With PET-OMAD-S (machine-learned potential), we obtain for Ru₂HfSi₂ (space group I4/mmm, tetragonal) an energy of formation of -0.77 eV per atom.

With DFT-HSE06, we obtain for a neutral Al vacancy (next to 4 As) in Al6PAs5 (space group C222) (48-atom cell, from the pure elements) a defect formation energy of 4.79 eV.

With DFT-r2SCAN, we obtain for a substitutional boron impurity at the silicon site (next to 4 Si) in GeSi₂ (space group P2/m, monoclinic) (doped with 3.12% boron) a lattice constant a of 6.702 Å, a lattice constant b of 3.872 Å, a lattice constant c of 9.494 Å, a mean distance from the doped site to its 4 nearest neighbours of 2.086 Å and a change in volume per atom of -1.899 %.

With DFT-r2SCAN, we obtain for a neutral palladium antisite on the silver site (site 1 of 3) in Ag₅Pd₂ (space group C2/m, monoclinic) (28 atoms/cell) a density of states within about 0.4 eV of the Fermi level of 0.262 states/eV per atom.

Calculations on a neutral bismuth antisite on the copper site in Bi₂CuCs₅ (space group R3̄m, rhombohedral) (32 atoms/cell) with DFT-PBEsol (remark: doubtful) yield a net spin moment of the cell of 0.239 μB and a largest spin moment on one atom of 0.036 μB.

With SOGGA11, we obtain for Bi₂Au₃Na₂Rb (space group R3̄m, rhombohedral) a shear modulus (Hill average) of 13.44 GPa, a Young's modulus (Hill average) of 33.56 GPa, an elastic constant C11 of 39.96 GPa, an elastic constant C12 of 16.57 GPa, an elastic constant C13 of 14.35 GPa and an elastic constant C33 of 31.62 GPa.

Calculations on the (100) RhLaBa₂ surface (space group P4/nmm, tetragonal) (slab thickness = 6.1 Å) with r2SCAN+rVV10 yield a surface energy of 0.68 J/m².

Calculations on AlIn₂La₆ (space group P6̄2m, hexagonal) with PET-MAD-S 1.6 (machine-learned potential) yield a lowest optical phonon at the zone centre (negative if imaginary) of 55.25 cm⁻¹.

Calculations on a neutral strontium antisite on the aluminum site in AlLa₂SrO (space group P4/mmm, tetragonal) (pure-element reservoirs, 30-atom supercell) with PET-OMAD-S (machine-learned potential) yield a defect formation energy of 2.12 eV.

With DFT-PBEsol, we obtain for a neutral Nb vacancy in NbPdGe (space group P-62m) (27-atom cell, from the pure elements) a defect formation energy of 1.27 eV.

With vdW-DF, we obtain for a neutral Ag vacancy in Sc5Co2Ag (space group Fmmm) (32-atom cell) a density of states within about 0.4 eV of the Fermi level of 1.066 states/eV per atom.

Calculations on InNi₂La (space group R3̄m, rhombohedral) with DFT-PBEsol yield a volume of 19.4 Å³ per atom.

Calculations on a neutral tellurium vacancy in Pb₄S₃Te (space group Amm2, orthorhombic) (32 atoms/cell) with DFT-r2SCAN yield a mean outward shift of the defect site's first shell of neighbours of -0.174 Å and a largest shift of a host atom of 0.440 Å.

With optB88-vdW, we obtain for Au₂InSb (space group R3̄m, rhombohedral) (remark: doubtful: it includes the strain energy of another functional's geometry) an energy of formation of 0.01 eV per atom.

With MACE-MPA-0+D3(BJ) (machine-learned potential), we obtain for GaIrTiMg (space group F4̄3m, cubic) (remark: without LO-TO splitting) a top optical phonon of 367 cm⁻¹.

Calculations on AlZn₂CaSi (space group I4̄m2, tetragonal) with MS2 yield a density of states within about 0.4 eV of the Fermi level of 0.220 states/eV per atom.